Simulation summary

Q: What does LAK on r2SCAN geometries give for an O atom (bonded to 1 In, 1 Ga and 1 Zn; 3.14 Å from the defect) at interstitial H (charge +1; as a hydroxyl; nearest metals Zn at 2.4 Å, Ga at 2.5 Å, Ga at 2.5 Å, In at 2.6 Å and In at 3.0 Å) in amorphous InGaZnO4 of low density (5.53 g/cm³) (remark: such values missed their lab check; a learned potential made the glass)?
A: The ¹⁷O NMR quadrupolar coupling parameter C_Q is 5.41 MHz.

Q: What does LAK give for the strontium platinum germanide SrPtGe3 (No. 107) (structure optimized with r2SCAN)?
A: The ⟨vF⟩ is 8.34 ×10⁵ m/s.

Q: What does optB88-vdW//rev-vdW-DF2 give for BI3 adsorbed on the Mo(111) surface (remark: the same calculation in rev-vdW-DF2 missed its lab check)?
A: The adsorption energy E_ads (negative = bound) is -2.45 eV and the formation energy w.r.t. HI(g) + BH3(g) + H2(g) is -4.15 eV.

Q: What does rev-vdW-DF2 give for Hf(N(CH3)2)Cp adsorbed on Si-terminated HfSi(210) (axes b < c < a)?
A: The largest C-C bond length inside the adsorbate is 1.43 Å.

Task: estimate the PBEsol on rescaled r2SCAN geometries result for the bound N–vacancy pair, with the vacancy on the Ti site, in titanium silicide TiSi (No. 62) (remark: not checked against measurements).
Answer: base-10 logarithm of the number of vacancies per host atom needed to bind half of the nitrogen atoms at 100 °C -8.5, base-10 logarithm of the number of vacancies per host atom needed to bind half of the nitrogen atoms at 400 °C -4.7 and base-10 logarithm of the number of vacancies per host atom needed to bind half of the nitrogen atoms at 800 °C -3.0

Q: What does r2SCAN-D4//ωB97X-D3(BJ) give for gaseous RhOCl2⁺ (triplet, cation of: dichlorooxorhodium) (remark: a ground state's spin is unsure)?
A: The singlet–triplet electronic energy gap (ES − ET) is 0.07 eV.

Q: What does hybrid DFT (HSE06) give for Be at a substitutional site (Be_Ge) in diamond-cubic Ge (No. 227) (defect charge of -2) (remark: from a small supercell, whose images affect the defect strongly)?
A: The Be–Ge interatomic distance (4 closest Ge neighbours) is 2.25 Å and the longitudinal force constant ΦL(Be–Ge) for the 4 Ge atoms nearest to Be is 5.4 eV/Å².

Q: What does r2SCAN+rVV10 give for the reaction Si-OH + H2 → Si-H + H2O of one molecule with one Si-OH bond in a-SiO2 (1 OH per 6 Si, Si36O75H6 supercell) (at one 1.62 Å bond picked for a low transition state, with the attacked Si bonded to 4 O, and the leaving O to 1 H and 1 Si at an angle of 118° to the bond, before the molecule comes) (remark: the glass is a bond-switching model)?
A: The Bader charge on Si at the site of attack is 3.25 e and the AIM charge on the departing oxygen atom is -1.46 e.

Q: What does HSE06 + one-dimensional multiphonon theory give for a F atom occupying a C lattice site (F_C) in 4H-CSi (hexagonal C site, spin moment 1 μB in charge state 0 and 0 μB in charge state -1, metastable in charge state 0) (remark: such values missed their lab check badly, and real capture can be far faster)?
A: The direct multiphonon electron capture cross-section at 300 K, charge state 0 is 1.6e-14 cm², the direct multiphonon electron capture cross-section at 150 K, charge state 0 is 2.3e-14 cm², the direct multiphonon electron capture cross-section at 450 K, charge state 0 is 1.2e-14 cm², the direct multiphonon electron capture coefficient at 300 K for the defect in charge state 0 is 3.1e-07 cm³/s and the Eσ for electron capture near 300 K, initial charge state q = 0 is -0.02 eV.

Task: estimate the DFT (r2SCAN) result for wurtzite AlN alloyed with B at 4.17% of the cation sites ((0001) growth plane, +1% biaxial strain, disorder represented by a single quasi-random Al46B2N48 supercell) (remark: the same calculation in r2SCAN+rVV10 missed its lab check).
Answer: ε∞,⊥ 4.25 and ε∞,∥ 4.41

Task: estimate the hybrid DFT (HSE06) result for a missing Si atom (v_Si) in low quartz (O2Si) (charge -1, spin 1/2, about C1 symmetry, nucleus: O with 1 Si at 1.64 Å, with the most spin) (remark: this charge is never the stable one).
Answer: isotropic ¹⁷O hyperfine constant A_iso -39.3 MHz, electron–nuclear dipolar coupling constant T for ¹⁷O (A∥ = A_iso + 2T) -132 MHz, ¹⁷O quadrupolar coupling constant CQ -14.9 MHz, asymmetry of the EFG tensor 0.46, spin density integrated over the atom's Voronoi cell 0.895 electrons and net s-electron spin within the atom's projector augmented-wave sphere 0.011 electrons

Q: What does r2SCAN+rVV10 give for AlMe2Cl adsorbed on bare tetragonal SrTiO3(001), TiO2-ended (coverage 0.83 per nm², reacted: split into AlCH3 (on O and Sr), CH3 (on Ti) and Cl (on Ti), 1 Al-C and 1 Al-Cl bonds opened) (remark: not checked against measurements; the real surface's reconstruction is left out; counts from the monomer, though the vapour can be largely dimers; other products may be lower)?
A: The energy of reactive adsorption from the gas phase, negative for exothermic adsorption is -3.47 eV.